Compound & System & Method & Remark & Result \\
\hline
an O vacancy with added NH near the interface of amorphous HfO2 on amorphous In3GaZn2O8 & 0.5 Å into the amorphous In3GaZn2O8 from interface 1 & HSE06 & one site in one model; the passivant doesn't stay bonded at the defect; this method missed its lab check & isotropic 14N hyperfine splitting constant of the atom bearing the most spin density, in the +3 charge state 27.5 MHz \\
substitutional nitrogen on the oxygen site with additional hydrogen in the vicinity of the amorphous Al$_2$O$_3$/bixbyite In$_2$O$_3$(001) interface & 7.2 Å into the bixbyite In2O3 from interface 1 & HSE06 & one site in one model; the passivant doesn't stay bonded at the defect; this method missed its lab check & isotropic 14N hyperfine splitting constant of the atom bearing the most spin density, in the +4 charge state 20.3 MHz \\
defect complex of an oxygen vacancy and an added nitrogen atom near the a-HfO$_2$/a-InGa$_3$Zn$_2$O$_8$ heterointerface & 2.5 Å into the amorphous InGa3Zn2O8 from interface 1 & HSE06 & one site in one model; this method missed its lab check & isotropic 14N hyperfine splitting constant of the atom bearing the most spin density, in the 0 charge state 34.2 MHz \\
V_O–NH complex near the a-SiO$_2$/a-InGaZnO$_4$ interface (model 2) & 1.3 Å into the amorphous InGaZnO4 from interface 2 & HSE06 & one site in one model; this method missed its lab check & isotropic 14N hyperfine splitting constant of the atom bearing the most spin density, in the +3 charge state 36.6 MHz \\
substitutional N on an O site with added H near the amorphous Al$_2$O$_3$/amorphous InGaZnO$_4$ interface & 2.7 Å into the amorphous InGaZnO4 from interface 2 & HSE06 & one site in one model; its depth differs with its charge; this method missed its lab check & isotropic 14N hyperfine splitting constant of the atom bearing the most spin density, in the +3 charge state 36.3 MHz \\
an O vacancy with added N near the interface of SiO2 on Si0.5Ge0.5(001) strained to Si & 0.3 Å into the Si0.5Ge0.5 from interface 1 & HSE06 & one site in one model; this method missed its lab check & isotropic 14N hyperfine splitting constant of the atom bearing the most spin density, in the 0 charge state 8.7 MHz \\
three-Ga-backed N dangling-bond trap near the Al$_2$O$_3$-on-GaN(0001) interface & 1.3 Å into the GaN from interface 2, the N face, (000-1), of GaN against Al2O3 & HSE06 & one site in one model; this method missed its lab check & isotropic 14N hyperfine splitting constant of the atom bearing the most spin density, in the 0 charge state 33.7 MHz \\
three-Ga-backed N dangling-bond trap near the SiO$_2$-on-GaN(1$\bar{1}$00) interface & 1.0 Å into the GaN from interface 1 & HSE06 & one site in one model; this method missed its lab check & isotropic 14N hyperfine splitting constant of the atom bearing the most spin density, in the 0 charge state 34.9 MHz \\